Computed values

1. AuSb₃ (R3̄m): isotropic Eliashberg theory in PBEsol superconducting temperature by isotropic Eliashberg theory 4.0 K; vs experiment: Au0.25Sb0.75 (alloy, simple cubic, Pm-3m): superconducting temperature 6.7 K (metastable, splat-cooled)